{"formula": "K2Co3V2O8(OH)2", "sg": "C2/m", "xc": "r2SCAN+U", "root-mean-square displacement of hydrogen atoms along a at 298 K [Å]": 0.118, "rms displacement of H along the b axis at 298 K [Å]": 0.169, "298 K rms displacement ⟨u_c²⟩^(1/2) of hydrogen atoms [Å]": 0.157}
{"formula": "Y4Te3S4", "sg": "C2/m", "xc": "r2SCAN and r2SCAN+rVV10", "high-frequency dielectric constant": 7.61, "refraction index": 2.76, "birefringence magnitude": 0.376, "sub-bandgap reflectance": 0.219, "electronic part of the polarisability (αel) [Å³ per formula unit]": 49.7, "highest polar LO phonon frequency [cm-1]": 328}
{"formula": "WSe2", "sg": "P-6m2", "xc": "r²SCAN", "Kurtz–Perry effective second-harmonic generation coefficient dKP [pm/V]": 6.85, "maximum SHG coefficient d for parallel pump and harmonic polarizations [pm/V]": 9.93, "Miller's rule coefficient Δ [pm/V]": 0.006}
{"formula": "2H-niobium disulfide", "xc": "r2SCAN+rVV10", "298 K rms displacement ⟨u_c²⟩^(1/2) of niobium atoms [Å]": 0.098, "Nb RMS displacement ⊥ c at 298 K [Å]": 0.066, "298 K rms displacement ⟨u_c²⟩^(1/2) of sulfur atoms [Å]": 0.092, "S RMS displacement ⊥ c at 298 K [Å]": 0.081}